Calculated properties

When PtAlIn [P4/nmm] (+1.5% uniaxial strain along [100]) is calculated with r²SCAN, the density of states within about 0.2 eV of the Fermi level is 0.372 states/eV per atom, the energy relative to the unstrained cell is 1.575 meV/atom and the uniaxial stress, positive in tension is 1.621 GPa.

When MgAg2Zn [P4/mmm] (using the MgAg2Sn cell parameters) is calculated with HISS, the density of states within about 0.2 eV of the Fermi level is 0.242 states/eV per atom.

When ZnSnBi2 [Pmmn] (+1% [001] uniaxial strain) is calculated with r²SCAN, the density of states within about 0.2 eV of the Fermi level is 0.457 states/eV per atom, the energy relative to the unstrained cell is 0.414 meV/atom and the uniaxial stress, positive in tension is 0.409 GPa.

We ran vdW-DF on V5CuCo4 [P4/mmm] and found that its density of states within about 0.2 eV of the Fermi level is 1.143 states/eV per atom.

When HfFe4Ag [F-43m] is calculated with r²SCAN, the density of states within about 0.2 eV of the Fermi level is 0.433 states/eV per atom, the spin polarisation near the Fermi level is -21.42 %, the shear modulus (Hill average) is 83.67 GPa, the Young's modulus (Hill average) is 212.2 GPa, the elastic constant C11 is 236.7 GPa and the elastic constant C12 is 110.0 GPa.

When Ti2Pt3Ni3 [Pmmm] is calculated with M11-L (remark: doubtful: the average over energy may be far from the value at the Fermi level itself, and can even change the other way), the density of states within about 0.2 eV of the Fermi level is 0.689 states/eV per atom.

When Ta4NbMo5 [P4/mmm] (under +0.75% shear between [100] and [001]) is calculated with MVS, the density of states within about 0.2 eV of the Fermi level is 0.691 states/eV per atom.

We ran r²SCAN on L12 ZrIr3 and found that its density of states within about 0.2 eV of the Fermi level is 0.660 states/eV per atom and its mean Fermi velocity is 5.289 10⁵ m/s.

We ran SCAN+rVV10 on Co4Ni3Ir [P2/m] and found that its density of states within about 0.2 eV of the Fermi level is 0.802 states/eV per atom, its spin polarisation near the Fermi level is -51.81 % and its largest spin moment on one atom is 2.001 μB.

We ran r²SCAN on CrCo2PdN [P4/mmm] (+2.4% uniaxial strain along [001], other dimensions held) (remark: doubtful: two programs disagree under PBEsol) and found that its density of states within about 0.2 eV of the Fermi level is 0.724 states/eV per atom, its spin polarisation near the Fermi level is -6.13 %, its largest spin moment on one atom is 2.983 μB, its energy relative to the unstrained cell is 3.033 meV/atom and its uniaxial stress, positive in tension is 3.936 GPa.

We ran AM05 on FeCoNi2 [I4/mmm] (-2.4% isotropic strain within the (001) plane) and found that its density of states within about 0.2 eV of the Fermi level is 0.666 states/eV per atom, its mean Fermi velocity is 3.442 10⁵ m/s, its spin polarisation near the Fermi level is -48.39 % and its largest spin moment on one atom is 2.653 μB.

When MoCo3 [Pmmn] is calculated with LDA, the density of states within about 0.2 eV of the Fermi level is 1.057 states/eV per atom, the spin polarisation near the Fermi level is -10.15 % and the largest spin moment on one atom is 0.468 μB.

We ran AM05 on Mn2SiGe [P21] and found that its density of states within about 0.2 eV of the Fermi level is 0.852 states/eV per atom, its spin polarisation near the Fermi level is 8.14 % and its largest spin moment on one atom is 1.853 μB.

We ran optPBE-vdW on Zr4CrS4 [I4/m] and found that its density of states within about 0.2 eV of the Fermi level is 0.438 states/eV per atom.

We ran r²SCAN on Mo2WCo3AlGe2 [Pm] and found that its density of states within about 0.2 eV of the Fermi level is 0.856 states/eV per atom.

When HgTe (mercury telluride) [P-3m1] is calculated with r2SCAN+D3(BJ), the density of states within about 0.2 eV of the Fermi level is 0.105 states/eV per atom.